| crystal | space group | case | theory | remark | result |
|---|---|---|---|---|---|
| MnSeTe | P3m1, #156 | freestanding sheet, 3 layers thick | DFT (LDA) | - | DOS within ~0.2 eV of EF 0.697 states/eV per atom; DOS spin polarization near EF -42.32 %; max. atomic spin moment ms 2.478 μB; areal magnetocrystalline anisotropy energy density of the film (easy axis positive) 1.297 mJ/m²; orbital part of the moment on the most strongly magnetic element 0.050 μB |
| BaPt2Ga2(100) surface | P4/nmm, #129 | 8.9-Å-thick slab | HISS | - | DOS within ~0.2 eV of EF 0.371 states/eV per atom |
| LaHfAu2Ga2(11-20) surface | P-6m2, #187 | 8.9-Å-thick slab | DFT (PBEsol) | - | DOS within ~0.2 eV of EF 0.885 states/eV per atom |
| Hf2NbGa | P4/mmm, #123 | - | WC | - | DOS within ~0.2 eV of EF 0.999 states/eV per atom; average vF 3.606 10⁵ m/s |
| FeCo3Ni8(10-10) surface | P-31m, #162 | 11.0-Å-thick slab | hybrid DFT (HSE06) | doubtful: the cells may be in different spin or electronic states, so their differences needn't come from the stated change | DOS within ~0.2 eV of EF 0.165 states/eV per atom; DOS spin polarization near EF 2.75 %; max. atomic spin moment ms 3.403 μB |
| V5Sn(100) surface | Cmmm, #65 | 4.3-Å-thick slab | DFT (r2SCAN) | - | DOS within ~0.2 eV of EF 1.086 states/eV per atom |
| CoNi2Cu(11-20) surface | R-3m, #166 | 6.2-Å-thick slab | BEEF-vdW | - | DOS within ~0.2 eV of EF 1.081 states/eV per atom; DOS spin polarization near EF -68.35 %; max. atomic spin moment ms 1.907 μB |
| MgAg8Sn2(110) surface | C2/m, #12 | 3.9-Å-thick slab | hybrid DFT (HSE06) | - | DOS within ~0.2 eV of EF 0.346 states/eV per atom |
| LaAu4AgGa2 | R-3m | (11-20) surface, 6.7 Å film | DFT (r2SCAN) | - | DOS within ~0.2 eV of EF 0.395 states/eV per atom |
| MgSc2Hf | P4/mmm, #123 | - | DFT (PBEsol) | - | DOS within ~0.2 eV of EF 1.095 states/eV per atom; average vF 2.104 10⁵ m/s; VRH shear modulus G 36.27 GPa; Hill Young's modulus EH 90.98 GPa; C11 119.0 GPa; C12 21.81 GPa |
| Mn3Fe4 | I4/mmm | (001) surface, 9.8 Å film | DFT (r2SCAN) | - | DOS within ~0.2 eV of EF 0.753 states/eV per atom; DOS spin polarization near EF -26.12 %; max. atomic spin moment ms 3.883 μB |
| AuBi2As | - | (11-20) film, about 10 Å thick (on the ordered crystal's own axes), with Cu for the outermost Au | vdW-DF3-opt1 | doubtful | DOS within ~0.2 eV of EF 0.468 states/eV per atom |
| Ni7Si3(100) surface | C2/m, #12 | 11.9-Å-thick slab | DFT (r2SCAN) | - | DOS within ~0.2 eV of EF 0.454 states/eV per atom |
| CaSn2Bi2 | Cmcm, #63 | - | DFT (r2SCAN) | doubtful | DOS within ~0.2 eV of EF 0.335 states/eV per atom |
| Ti5Fe4Rh | P4/mmm, #123 | - | DFT (PBEsol) | - | DOS within ~0.2 eV of EF 0.668 states/eV per atom; VRH shear modulus G 81.87 GPa; Hill Young's modulus EH 217.0 GPa; C11 348.8 GPa; C12 113.7 GPa; C13 152.9 GPa |
| TaPt | P4/nmm, #129 | - | DFT (PBEsol) | - | DOS within ~0.2 eV of EF 0.473 states/eV per atom; average vF 5.170 10⁵ m/s; VRH shear modulus G 88.97 GPa; Hill Young's modulus EH 239.0 GPa; C11 313.3 GPa; C12 262.7 GPa |
| Pd3Au2In2Sn | R3m | (11-20) surface, 8.8 Å film | DFT (r2SCAN) | doubtful: the cells may differ in a second way, such as a distortion that only some of them made, so their differences needn't come from the stated change | DOS within ~0.2 eV of EF 0.400 states/eV per atom |
| KGa | Pnma, #62 | - | DFT (PBEsol) | doubtful | DOS within ~0.2 eV of EF 0.186 states/eV per atom |
| Sr5CaZn4(110) surface | P4/mmm, #123 | 5.4-Å-thick slab | DFT (LDA) | doubtful | DOS within ~0.2 eV of EF 0.649 states/eV per atom |
| LaPtAuSi2(100) surface | P4/nmm, #129 | 6.5-Å-thick slab | DFT (r2SCAN) | - | DOS within ~0.2 eV of EF 0.501 states/eV per atom |
| Pd5Se(010) surface | C2/m, #12 | 10.8-Å-thick slab | DFT (LDA) | - | DOS within ~0.2 eV of EF 0.920 states/eV per atom |
| Ti2TaNbN4 | I4/mmm, #139 | - | hybrid DFT (HSE06) | - | DOS within ~0.2 eV of EF 0.360 states/eV per atom |
| Cr2AlC | R-3m | - | DFT (PBEsol) | - | DOS within ~0.2 eV of EF 0.823 states/eV per atom; average vF 2.272 10⁵ m/s; DOS spin polarization near EF -34.27 %; max. atomic spin moment ms 0.555 μB |
| ZrPdIn2(001) surface | Cmcm, #63 | 10.4-Å-thick slab | r2SCAN+SOC | - | DOS within ~0.2 eV of EF 0.592 states/eV per atom |